DFT (PBEsol) gives diffusion of the pair of substitutional Ge and a vacancy on Si sites along the (114)[1-10] symmetric tilt grain boundary in C11b WSi2 (remark: not checked against measurements; may be too low, as the bulk's cell is small) a point-defect segregation energy from bulk WSi$_{2}$ (negative if exothermic) of -2.49 eV.
r2SCAN meta-GGA predicts that diffusion of the Si vacancy along the coincidence interface of tetragonal WSi2(110) with Ta-terminated WC-type TaN(0001) (4:9 coincidence cell, rotation angle 0.2°, TaN strained by 3.1% and 2.3%) (remark: this method missed its lab check; an idealized interface) has a point-defect segregation energy from bulk WSi$_{2}$ (negative if exothermic) of -0.93 eV.